DFT (PBEsol) predicts that a sheet of SnSSe (+2.4% biaxial strain in its plane) has a lowest optical phonon frequency at Γ (imaginary shown as negative) of 131.5 cm-1.

DFT-LDA predicts that InGaSe2 (R3m) has a lowest optical phonon frequency at Γ (imaginary shown as negative) of 47.57 cm-1.

DFT (PBE) gives Cu2HgHfS4 (I-42m) a lowest optical phonon frequency at Γ (imaginary shown as negative) of 39.42 cm-1.

r2SCAN meta-GGA gives an isolated sheet of HfTe3 (remark: doubtful: the k-mesh, or the interpolation on it, may be too coarse) a lowest optical phonon frequency at Γ (imaginary shown as negative) of -109.1 cm-1.

SevenNet-l3i5 (machine-learned potential) predicts that an isolated sheet of SnSe2 (biaxially strained in plane by +2.4%) has a lowest optical phonon frequency at Γ (imaginary shown as negative) of 94.55 cm-1.

r2SCAN meta-GGA gives an isolated sheet of As2Se3 (biaxially strained in plane by +1.6%) (remark: doubtful: it relaxed to a cell whose proportions differ from the given one's by over 8%) a lowest optical phonon frequency at Γ (imaginary shown as negative) of 25.59 cm-1.

DFT (PBE) gives Al2PAs (Cm) a lowest optical phonon frequency at Γ (imaginary shown as negative) of 80.69 cm-1.

MACE-MPA-0 (machine-learned potential) gives CrTaN2 (R-3m) a lowest optical phonon frequency at Γ (imaginary shown as negative) of 31.96 cm-1.

MACE-MPA-0 (machine-learned potential) gives Co2NiCu (Cm) a lowest optical phonon frequency at Γ (imaginary shown as negative) of 127.2 cm-1.

PET-OMat-S+D3(BJ) (machine-learned potential) predicts that W2MoSi6 (C222) (under 10 GPa pressure) has a lowest optical phonon frequency at Γ (imaginary shown as negative) of 155.7 cm-1.

DFT (PBE) predicts that HfCo2 (Fd-3m) (under 6 GPa pressure) has a lowest optical phonon frequency at Γ (imaginary shown as negative) of 105.7 cm-1.

PW91 gives Na3LiI4 (P-43m) a lowest optical phonon frequency at Γ (imaginary shown as negative) of 28.56 cm-1 and a direction-averaged optical dielectric constant of 2.697.

DFT (PBEsol) predicts that AlSc3N4 (Pmmm) (remark: doubtful) has a lowest optical phonon frequency at Γ (imaginary shown as negative) of 102.2 cm-1.

PBE+D3(BJ) gives LuOBiS2 (P4/nmm) a lowest optical phonon frequency at Γ (imaginary shown as negative) of 25.51 cm-1.

GFN1-xTB (tight binding) gives In3PAs2 (Imm2) a lowest optical phonon frequency at Γ (imaginary shown as negative) of 26.33 cm-1.

DFT (PBE) gives Ti3Sn (Pm-3m) (+1.5% strain applied along the [001] axis) a lowest optical phonon frequency at Γ (imaginary shown as negative) of 148.5 cm-1.

MACE-MPA-0 (machine-learned potential) gives SnGe3Si2Sb8 (Pm) a lowest optical phonon frequency at Γ (imaginary shown as negative) of -37.82 cm-1.

PET-MAD-S 1.6+D3(BJ) (machine-learned potential) predicts that K2Te (Fm-3m) has a lowest optical phonon frequency at Γ (imaginary shown as negative) of 112.7 cm-1.

PBE+D3(BJ) gives ε-InSe (P-6m2) (+2% biaxial strain in the (0001) plane, other dimensions held) a lowest optical phonon frequency at Γ (imaginary shown as negative) of 18.36 cm-1.

GFN1-xTB (tight binding) predicts that Ga3AlN4 (P3m1) (+3% biaxial strain in the (0001) plane, other dimensions held) has a lowest optical phonon frequency at Γ (imaginary shown as negative) of 71.75 cm-1.

PET-OMAD-S (machine-learned potential) predicts that Ga7AlP3As5 (Cm) has a lowest optical phonon frequency at Γ (imaginary shown as negative) of 47.28 cm-1.

DFT (PBE) predicts that MoRu2Al (Fm-3m) has a lowest optical phonon frequency at Γ (imaginary shown as negative) of 139.9 cm-1.

SevenNet-l3i5 (machine-learned potential) predicts that TaCrCN (R3m) has a lowest optical phonon frequency at Γ (imaginary shown as negative) of -90.14 cm-1.

EAM (force field) predicts that Co2PdNi (P-6m2) has a lowest optical phonon frequency at Γ (imaginary shown as negative) of 79.46 cm-1.

SevenNet-0 (machine-learned potential) gives YAl2Si2 (P-3m1) (under 8 GPa pressure) a lowest optical phonon frequency at Γ (imaginary shown as negative) of 141.5 cm-1.

DFT (PBEsol) predicts that CuPt-ordered Ga2PAs (R3m) (+1.5% strain applied along the [11-20] axis) has a lowest optical phonon frequency at Γ (imaginary shown as negative) of 65.04 cm-1.

PET-OMAD-S (machine-learned potential) predicts that Al2NP (R3m) has a lowest optical phonon frequency at Γ (imaginary shown as negative) of 164.2 cm-1.

DFT (PBEsol) gives cubic Li3Bi (Fm-3m) (-1.2% biaxial strain in the (001) plane) a lowest optical phonon frequency at Γ (imaginary shown as negative) of 162.2 cm-1.

PET-OMat-S (machine-learned potential) predicts that GeSi2 (P3m1) (-2% strain applied along the [0001] axis) has a lowest optical phonon frequency at Γ (imaginary shown as negative) of 72.05 cm-1.

PET-MAD-S 1.6 (machine-learned potential) gives InGa4P2As3 (R3m) a lowest optical phonon frequency at Γ (imaginary shown as negative) of 42.20 cm-1.

MACE-MPA-0 (machine-learned potential) predicts that KScHf2O6 (Amm2) has a lowest optical phonon frequency at Γ (imaginary shown as negative) of 82.15 cm-1.

DFT (PBE) gives cubic CsLiMoO4 a lowest optical phonon frequency at Γ (imaginary shown as negative) of -65.44 cm-1.